DFT results

## ScAl7N8 (space group Cm), Cd on Al's site, an ordered alloy, on the 2a site with 4 N neighbours at a mean 1.91 Å, in the growth that favours it most, with chemical potentials relative to the elements of 0 eV for Cd and -2.23 eV for Al
r²SCAN with HSE06 band edges results
remark: the host itself is unstable; the chemical potentials are unsure; not converged with the cell's size; an unsure finite-size correction; not checked against measurements
E_f(q = -3, EF = E_VBM): 16.32 eV

## YAG (Y3Al5O12) (space group Ia-3d), Cr on Al's site, on the 16a site with 6 O neighbours at a mean 1.92 Å, in the growth that favours it most, with chemical potentials relative to the elements of 0 eV for Cr and -2.17 eV for Al
r²SCAN with HSE06 band edges results
remark: an unsure finite-size correction; not checked against measurements
E_f(q = +3, EF = E_VBM): -2.98 eV

## ZrSiO4 (space group I41/amd), La on Zr's site, in the growth that favours it most, with chemical potentials relative to the elements of -8.22 eV for La and -9.04 eV for Zr
r²SCAN with HSE06 band edges results
remark: not checked against measurements
E_f(q = +1, EF = E_VBM): 3.52 eV
E_f(q = -1, EF = E_VBM): 4.27 eV
defect formation energy with EF halfway between the VBM and CBM: 1.05 eV

## Al3GaP4 (space group No. 215), N-on-P substitution (N_P), ordered alloy, at the chemical-potential limit that minimizes the defect formation energy, μ_N = -2.81 eV and μ_P = -1.05 eV referenced to the elements
r²SCAN with HSE06 band edges results
remark: not checked against measurements
E_f(q = 0, EF = E_VBM): 2.01 eV
E_f(q = -2, EF = E_VBM): 7.36 eV
defect formation energy with EF halfway between the VBM and CBM: 2.01 eV

## Ge4SSe3 (space group No. 2), Re-on-Ge substitution (Re_Ge), an ordered alloy, on the 2i site with 1 S + 2 Se neighbours at a mean 2.53 Å, with chemical potentials relative to the elements of 0 eV for Re and 0 eV for Ge
r²SCAN+rVV10 with HSE06 band edges results
remark: not checked against measurements
E_f(q = +2, EF = E_VBM): 1.81 eV
E_f(q = +1, EF = E_VBM): 1.75 eV
E_f(q = 0, EF = E_VBM): 1.96 eV
E_f(q = -1, EF = E_VBM): 2.49 eV
defect formation energy with EF halfway between the VBM and CBM: 1.77 eV

## MgSe4Zn3 (space group No. 215), Fe-on-Mg substitution (Fe_Mg), ordered alloy, at the chemical-potential limit that minimizes the defect formation energy, μ_Fe = -0.28 eV and μ_Mg = -2.39 eV referenced to the elements
r²SCAN with HSE06 band edges results
remark: not checked against measurements
E_f(q = +1, EF = E_VBM): -0.74 eV
E_f(q = 0, EF = E_VBM): 0.25 eV
E_f(q = -1, EF = E_VBM): 2.84 eV
defect formation energy with EF halfway between the VBM and CBM: 0.25 eV

## magnesium aluminium oxide spinel, Na-on-Al substitution (Na_Al), chemical potentials referenced to the elemental phases
HSE06 results
remark: not checked against measurements
E_f(q = +1, EF = E_VBM): 9.50 eV
E_f(q = 0, EF = E_VBM): 9.95 eV

## Al2AsSb (space group No. 115), Pd-on-Al substitution (Pd_Al), ordered alloy, at the chemical-potential limit that minimizes the defect formation energy, μ_Pd = -1.36 eV and μ_Al = -0.48 eV referenced to the elements
r²SCAN+rVV10 with HSE06 band edges results
remark: not checked against measurements
E_f(q = +1, EF = E_VBM): 2.30 eV
E_f(q = 0, EF = E_VBM): 2.68 eV
E_f(q = -1, EF = E_VBM): 3.54 eV
E_f(q = -2, EF = E_VBM): 4.91 eV
E_f(q = -3, EF = E_VBM): 7.05 eV
defect formation energy with EF halfway between the VBM and CBM: 2.68 eV